{"formula": "amorphous InGaZnO₄", "case": "Zn atom (bonded to 4 O at 1.96 to 2.06 Å), quenched sample no. 6, free of defects", "xc": "r2SCAN with semicore states", "remark": "such values missed their lab check; a learned potential made the glass", "quadrupole coupling C_Q of ⁶⁷Zn [MHz]": -15.6}